Calculations on Cu2FeSnS4 (I-42m) with r2SCAN (remark: not the ground state) yield a largest spin moment on one atom of 3.316 μB.

Calculations on AlZr3C2 MAX phase with AM05 yield a density of states within about 0.4 eV of the Fermi level of 0.311 states/eV per atom.